1. LaIr4Ga [P6/mmm]: r2SCAN ε2^inter(3 eV) 18, ε2^inter(5 eV) 7.9
2. Ag2Ga7 [P-31m]: r2SCAN ε2^inter(0.5 eV) 171, ε2^inter(0.75 eV) 97, ε2^inter(1 eV) 71, ε2^inter(1.25 eV) 54, ε2^inter(1.5 eV) 40, ε2^inter(2 eV) 27
3. Sr2Au3P [Pmm2]: r2SCAN ε2^inter(0.5 eV) 7.0, ε2^inter(0.75 eV) 12, ε2^inter(1 eV) 8.0, ε2^inter(1.25 eV) 13, ε2^inter(1.5 eV) 15, ε2^inter(2 eV) 7.0
4. La2Pd5Cu2 [P4/mmm]: r2SCAN ε2^inter(3 eV) 15, ε2^inter(5 eV) 8.8
5. Sc3Ir4In [R-3m]: r2SCAN ε2^inter(3 eV) 8.8, ε2^inter(5 eV) 15
6. Ca10Bi4O3 [I4/mmm]: r²SCAN+rVV10 ε2^inter(3 eV) 9.0, ε2^inter(5 eV) 9.6
7. Ag2Au2Ga3 [C2/m]: r2SCAN ε2^inter(3 eV) 12, ε2^inter(5 eV) 4.1
8. Ni2ZnGa [Fm-3m]: r2SCAN ε2^inter(0.5 eV) 11, ε2^inter(0.75 eV) 4.9, ε2^inter(1 eV) 6.2, ε2^inter(1.25 eV) 8.5, ε2^inter(1.5 eV) 11, ε2^inter(2 eV) 9.3
9. IrPdZn4 [C2/m]: r2SCAN ε2^inter(3 eV) 11, ε2^inter(5 eV) 8.5
10. Zr3AgGa3 [C2/m]: r2SCAN ε2^inter(3 eV) 12, ε2^inter(5 eV) 10
11. Ag4In3 [I4/mmm]: r2SCAN ε2^inter(3 eV) 7.8, ε2^inter(5 eV) 2.0
12. NbCoAl [P-62m]: r2SCAN ε2^inter(3 eV) 26, ε2^inter(5 eV) 8.5
13. La3Mg3Pd2Au [P-62m]: r2SCAN ε2^inter(0.5 eV) 86, ε2^inter(0.75 eV) 52, ε2^inter(1 eV) 35, ε2^inter(1.25 eV) 21, ε2^inter(1.5 eV) 24, ε2^inter(2 eV) 14
14. Zr2Rh2Al [Immm]: r2SCAN ε2^inter(0.5 eV) 51, ε2^inter(0.75 eV) 46, ε2^inter(1 eV) 37, ε2^inter(1.25 eV) 25, ε2^inter(1.5 eV) 23, ε2^inter(2 eV) 16
15. ScAl5 [Cmmm]: r2SCAN ε2^inter(3 eV) 19, ε2^inter(5 eV) 7.0
16. Ba2Zn2Al [C2/m]: r2SCAN ε2^inter(0.5 eV) 53, ε2^inter(0.75 eV) 35, ε2^inter(1 eV) 26, ε2^inter(1.25 eV) 21, ε2^inter(1.5 eV) 16, ε2^inter(2 eV) 12
17. MoRhIr2 [Ama2]: r2SCAN ε2^inter(3 eV) 41, ε2^inter(5 eV) 10
18. CuPdRh2O6 [Cmmm]: r²SCAN+U ε2^inter(3 eV) 9.7, ε2^inter(5 eV) 7.0
19. Ti2Co2RhIrSi2 [P-4m2]: r2SCAN ε2^inter(0.5 eV) 0.01, ε2^inter(0.75 eV) 0.16, ε2^inter(1 eV) 1.3, ε2^inter(1.25 eV) 11, ε2^inter(1.5 eV) 21, ε2^inter(2 eV) 15
20. Ni6RhZn [Fmmm]: r2SCAN ε2^inter(3 eV) 12, ε2^inter(5 eV) 5.3
21. NbV2Rh [Ama2]: r2SCAN ε2^inter(3 eV) 17, ε2^inter(5 eV) 13
22. PtCd4 [Im-3m]: r2SCAN ε2^inter(0.5 eV) 4.7, ε2^inter(0.75 eV) 1.9, ε2^inter(1 eV) 8.7, ε2^inter(1.25 eV) 40, ε2^inter(1.5 eV) 68, ε2^inter(2 eV) 26
23. Ba2NiReO6 [Fm-3m]: r²SCAN+U ε2^inter(0.5 eV) 0.89, ε2^inter(0.75 eV) 0.06, ε2^inter(1 eV) 0.00, ε2^inter(1.25 eV) 0.00, ε2^inter(1.5 eV) 0.00, ε2^inter(2 eV) 0.00
24. MgHf2Pt3 [Imma]: r2SCAN ε2^inter(0.5 eV) 88, ε2^inter(0.75 eV) 59, ε2^inter(1 eV) 31, ε2^inter(1.25 eV) 20, ε2^inter(1.5 eV) 14, ε2^inter(2 eV) 8.8